## W6NiGa (space group Pm-3), (110)-plane biaxial strain: +2.4%
DFT-HSE06 results
calculated E_g: 0.00 eV